DFT results

Calculations on GaAl3N3As (Cm) (at 6 GPa) with r²SCAN yield a lattice constant a of 12.14 Å, a lattice constant b of 3.294 Å, a lattice constant c of 5.721 Å, a density of 4.344 g/cm³, a mean distance to the nearest neighbour of 1.953 Å and a shortest distance from N to its first shell of neighbours of 1.877 Å.